Calculated properties

[HISS] an O vacancy near the interface of amorphous HfO2 on monolayer WSe2, 1.5 Å into the amorphous HfO2 from interface 2, at a site bonded to 3 Hf, Fermi level at the VBM of monolayer WSe2, against O2 molecules (remark: one site in one model; not checked against measurements): formation energy for a defect charge of +1 = 4.80 eV, formation energy for a defect charge of 0 = 6.77 eV
[HISS] extra H atom at an interstitial site near the amorphous Al2O3/amorphous InGaZn4O7 interface, 2.1 Å into the amorphous InGaZn4O7 from interface 2, bonded to 1 O at charge +1, bonded to 1 O at charge -1, Fermi level at the VBM of amorphous InGaZn4O7, against H2 molecules (remark: one site in one model; includes a wider rearrangement of the stack; the H stays a proton, with its electrons on the stack's own atoms; not converged with the cell's size; its depth differs with its charge; not checked against measurements): formation energy for a defect charge of -1 = 4.16 eV
[RPBE//rev-vdW-DF2] HCOO adsorbed on the Pt(111) surface (remark: the same calculation in rev-vdW-DF2 missed its lab check): energy of formation from H2O(g), CH4(g) and H2(g) = 2.60 eV
[r2SCAN meta-GGA] H_i near the Al2O3/GaN(0001) interface, 1.3 Å into the GaN from interface 1, the Ga face, (0001), of GaN against Al2O3, bonded to 1 N at charge +1, bonded to 1 Ga at charge -1, Fermi level at the VBM of GaN, against H2 molecules (remark: one site in one model; its depth differs with its charge; not checked against measurements): formation energy for a defect charge of -1 = 3.59 eV
[r²SCAN+rVV10//rev-vdW-DF2] SiCl2SiCl3 on Si-terminated tetragonal MoSi2(112) (remark: the same calculation in rev-vdW-DF2 missed its lab check): energy of formation from HCl(g), SiH4(g) and H2(g) = -5.53 eV
[HISS] F_O defect in a-In-Ga-Zn-O with a cation ratio of In:Ga:Zn = 1:3:2, O site, original bond lengths Ga–O 1.79 Å, Zn–O 1.94 and 2.10 Å, In–O 2.41 Å, EF at the CBM, referenced to ½F2 and ½O2 (remark: a learned potential made the glass; not checked against measurements; one site in one model; the ion has left its site, so it's more like an interstitial near a neutral vacancy): energy of formation for charge state -1 = -0.11 eV
[RPBE//rev-vdW-DF2] NHN adsorbed on the Ir(211) surface (remark: the same calculation in rev-vdW-DF2 missed its lab check): E_f (vs. NH3(g), H2(g)) = 1.45 eV
[rev-vdW-DF2] SiHI/δ-Ni2Si(100) (Ni-terminated, axes b < a < c) (remark: this method missed its lab check): energy of formation from SiH4(g), HI(g) and H2(g) = -2.52 eV
[r2SCAN meta-GGA] H_i in the interfacial region of SiO2 on Si(110), 3.4 Å into the Si from interface 2, bonded to 2 Si at charge +1, bonded to 1 Si at charge -1, Fermi level at the VBM of Si, against H2 molecules (remark: one site in one model; not checked against measurements): formation energy for a defect charge of 0 = 1.44 eV
[RPBE//rev-vdW-DF2] CH3C(C)CCH2 adsorbed on Ru(0001) (remark: the same calculation in rev-vdW-DF2 missed its lab check): E_f (vs. CH4(g), H2(g)) = 5.52 eV
[r2SCAN meta-GGA] interstitial O2 molecule in amorphous In-Ga-Zn oxide (In:Ga:Zn = 2:3:1), next to a void, where at charge 0 it settles as triplet-state O2, both O atoms lacking metal bonds, Fermi level at the bottom of the conduction band, O2 gas as the reference state (remark: a learned potential made the glass; not checked against measurements, and a related check on crystals missed; without dispersion; one site in one model; includes a lasting rearrangement of the glass): energy of formation for charge state -1 = 0.27 eV
[r²SCAN+rVV10//rev-vdW-DF2] Pt(CH3C(O)CHC(CH2)O)(acac) adsorbed on Si-terminated PtSi(011) (axes b < a < c), acac: acetylacetonate (remark: the same calculation in rev-vdW-DF2 missed its lab check): formation energy (reference phases: Pt(s), CH4(g), H2O(g), H2(g)) = 8.79 eV